Formula	Symmetry	System	Method	Remark	Result
La2AuCu	-	(110)-oriented film, ca. 8 Å thick, in the ordered crystal's own setting, outermost Au sites occupied by Hg	DFT-HSE06	-	calculated VBM–CBM gap 0.00 eV
tetragonal Rb2CaCl2I2	I4/mmm	-	DFT-PBEsol	-	ΔH_f -2.01 eV atom⁻¹
monoclinic Co3NiB4	Cm	-	mBEEF	-	calculated VBM–CBM gap 0.00 eV
tetragonal Ba4Sc3O10	I4/mmm	-	DFT-r2SCAN	-	cell length a 4.173 Å; lattice constant c 30.01 Å
Zr4TiIn3	I4/mmm	(100) surface, 4.3 Å film	DFT-HSE06	-	calculated VBM–CBM gap 0.00 eV
tetragonal TiNb2Si2	P4/mbm	Ge substituting for Si, sublattice concentration 1/12	optB88-vdW	doubtful: it includes the strain energy of another functional's geometry	substitution energy E_sub 0.51 eV
orthorhombic TaPd3	Pmmn	(100) surface plane, 9.1 Å thick layer	r2SCAN+SOC	-	calculated VBM–CBM gap 0.00 eV
rhombohedral KRhSe2	R3m	-	DFT (LDA)	-	calculated VBM–CBM gap 0.61 eV
rhombohedral Ti6Ni7	R-3m	-	HSE12s	-	mean density of states in a window of roughly ±0.4 eV centred on E_F 0.706 states/eV per atom
Al4PAsSb2	P3m1	(11-20) surface, 10.3 Å film	DFT-HSE06	-	calculated smallest direct gap 1.801 eV
monoclinic Y2ZnSn	P21/m	(010) surface plane, 8.4 Å thick layer	SOGGA	-	mean density of states in a window of roughly ±0.2 eV centred on E_F 0.947 states/eV per atom
tetragonal HfMnIr2Co2Al2	P-4m2	Hg substituting for Al (8-fold site), sublattice concentration 1/8	DFT-PBEsol	-	substitution energy E_sub 2.98 eV
cubic SnSi5N8	F-43m	-	DFT-PBEsol	-	static dielectric constant ε_0 13.7
Pt3Cu8	C2/m	Al substituting for Pt (next to 11 Cu and 1 Pt), 1 in 9	DFT-r2SCAN	-	mean density of states in a window of roughly ±0.4 eV centred on E_F 0.330 states/eV per atom
Cs2TaF2Br4	C2/m	(110) surface, 6.1 Å film	BEEF-vdW	-	mean density of states in a window of roughly ±0.2 eV centred on E_F 0.586 states/eV per atom
trigonal SrMgCu2Ga2	P-3m1	(11-20) surface plane, 6.4 Å thick layer	DFT-HSE06	-	work function φ 3.76 eV
triclinic Ca4Ir4SO13	P1	middle pair	DFT-PBEsol	doubtful: the reference from which the result counts may be unsound	E_int of the pair (< 0 for attraction) -0.347 eV
monoclinic ZrO2	P21/c	(110) surface, 7.3 Å film	r2SCAN+D3(BJ)-ATM	-	E_vac − E_VBM 6.24 eV
monoclinic MgPbSn2Te4	P2/m	neutral vacant Te site (next to 1 Mg, 2 Pb and 3 Sn), supercell size: 32 atoms, reference: pure elements	r2SCAN+rVV10	doubtful: it includes the strain energy of another functional's geometry	defect formation energy 2.42 eV
orthorhombic AlGaSbAs	Cmmm	-	sX-LDA	-	calculated VBM–CBM gap 0.56 eV
orthorhombic Mg3S2Se	Immm	(100) surface plane, 7.4 Å thick layer	r2SCAN+SOC	-	calculated smallest direct gap 2.250 eV
monoclinic Sc6InGaN8	C2	-	PET-MAD-S 1.6 (machine-learned potential)	-	polycrystalline transverse sound velocity 5.037 km/s; Debye temperature Θ_D from the average sound velocity 740.5 K
orthorhombic NbCoAl	Pnma	(010) surface plane, 3.9 Å thick layer	DFT-r2SCAN	-	calculated VBM–CBM gap 0.00 eV
tetragonal CaPdAlSi2	I-4m2	(100) surface plane, 8.1 Å thick layer	DFT-HSE06	-	calculated VBM–CBM gap 0.00 eV